Simulation summary

Compound  Space group  Case  Functional  Remark  Result
a single Al adatom on Al(111) with Ag in a quarter of its top layer  -  -  transition-state theory on RPBE with r²SCAN+rVV10's prefactor  not checked against measurements; the added element's arrangement is assumed  hop frequency per pathway in the easiest direction at 25 °C 2.4e+08 s⁻¹; hop frequency per pathway in the easiest direction at 100 °C 1.8e+09 s⁻¹; hop frequency per pathway in the easiest direction at 250 °C 1.7e+10 s⁻¹; hop frequency per pathway in the easiest direction at 400 °C 5.9e+10 s⁻¹
diamond cubic Si  Fd-3m, no. 227  substitutional gold dopant neighboring the vanadium interstitial, charge +1, spin 1/2, about C2v symmetry, nucleus: Si with 3 Si at 2.35 to 2.39 Å, 1 V at 2.43 Å and 1 Au at 2.46 Å, 2.43 Å from the atom with the most spin, mean of 2 alike  DFT-HSE06  the ground state is unsure; may be spin-contaminated; the isotropic part lacks core polarization  isotropic HFCC of ²⁹Si 92.9 MHz; ²⁹Si dipolar hyperfine coupling T (A∥ = a_iso + 2T) 18.2 MHz
monoclinic ZrO2  -  Al_{Zr}–Hf_{Zr}, charge state 0, total spin 1/2, approximate point group C1  r²SCAN on HSE06 geometries  a lower, rearranged state exists  integrated spin density summed over all Al sites -0.01 electrons; integrated spin density summed over all Hf sites 0.00 electrons; integrated spin density summed over all O sites 1.04 electrons; integrated spin density summed over all Zr sites -0.03 electrons
Si3N4 on Si(001)  -  Si atom (bonded to 3 Si at 2.37 to 2.43 Å; 3.6 Å from the defect's centre; 9.3 Å into the Si from the other interface) at a Si vacancy (charge -2; 9.3 Å into the Si from the interface) in a stack  PBEsol ΔSCF on HSE06 geometries  atoms' shifts narrowly missed their lab check; one small model of the interface; the frozen core made Si's shifts 12% too large in test molecules  final-state relaxation part of the Si 2p chemical shift vs. the average line inside defect-free silicon -0.21 eV
gaseous BMe2(NHMe)  -  name: dimethyl(methylamino)borane  binary-encounter-Bethe (BEB) theory on G0W0 levels//ωB97X-D3(BJ)  not checked against measurements  electron-impact ionisation rate coefficient for Maxwellian electrons at kT = 2 eV 2.6e-16 m³/s; electron-impact ionisation rate coefficient for Maxwellian electrons at kT = 3 eV 2.4e-15 m³/s; electron-impact ionisation rate coefficient for Maxwellian electrons at kT = 5 eV 1.7e-14 m³/s; electron-impact ionisation rate coefficient for Maxwellian electrons at kT = 10 eV 9.5e-14 m³/s
amorphous In-Ga oxide (In:Ga = 2:1)  -  O atom (bonded to 1 In and 2 Ga; 2.82 Å from the defect) at an O vacancy holding one H (charge +1; as H on metal; the missing O was bonded to 2 In and 1 Ga; nearest metals Ga at 1.9 Å, In at 2.3 Å, In at 2.6 Å, In at 3.2 Å and In at 3.4 Å)  DFT-r2SCAN  such values missed their lab check; a learned potential made the glass  C_Q (e²qQ/h) of ¹⁷O 4.32 MHz; EFG tensor asymmetry 0.35
amorphous Al2O3 on amorphous SiO2  -  Al atom (bonded to 5 O at 1.74 to 1.90 Å; 2.5 Å from the defect's centre; 4.8 Å into the amorphous Al2O3 from the interface) at an O vacancy (charge +2; 3.7 Å into the amorphous Al2O3 from the interface) in a stack  HSE06 ΔSCF  atoms' shifts narrowly missed their lab check; one small model of the interface; includes a wider rearrangement of the stack; the frozen core made Al's shifts 12% off in test molecules  Al 2p CLS vs. the same atom with the defect absent 1.80 eV
a free-standing (112) film of 8 cation layers cut from tetragonal (P42/nmc) HfO2  -  indexed on a 3.6 × 3.6 × 5.2 Å cell, with 1 × (O added as a peroxide) on each face per 36 Å² cell  LDA on r²SCAN+rVV10 geometries  not checked against measurements; the bare film is only metastable  ΔE_rxn for bare film + O2 → surface peroxide, per O added (negative if exothermic) -0.880 eV